Simulation summary

At the r²SCAN shifted to the HSE06 gap level, Li2PdS2O8 (#2) shows an onset of direct absorption at 1 per μm of 4.02 eV, a computed onset above band gap of 0.35 eV, an onset of direct absorption at 10 per μm of 4.09 eV, a direct absorption at 589 nm of 0.00 per μm and an efficiency of an ideal solar cell 0.5 μm thick by direct absorption of 0.3 %.
According to r²SCAN, Zn3Pd2NiZr3 (#189) has a plasma frequency of 3.47 eV, a rms Fermi velocity of 3.30 ×10⁵ m/s, a resistivity times mean free path of 14.5 ×10⁻¹⁶ Ω m², a lowest plasma frequency of 2.87 eV, a highest plasma frequency of 4.44 eV and a resistivity times mean free path along best axis of 9.76 ×10⁻¹⁶ Ω m².
At the r²SCAN+U level, PtCuLa4Ra2O10 (#65) shows an electrons per atom (filled shells, La 5d) of 1.2, a band centre from the valence band top (filled shells, La 5d) of -3.05 eV, an electrons per atom (filled shells, La 4f) of 0.2, a band centre from the valence band top (filled shells, La 4f) of -2.13 eV, an electrons per atom (filled shells, Cu 3d) of 9.2 and a band centre from the valence band top (filled shells, Cu 3d) of -4.29 eV.
According to r²SCAN, PtRh4La2Ge3 (#115) has a resistivity times mean free path along worst axis of 54.0 ×10⁻¹⁶ Ω m².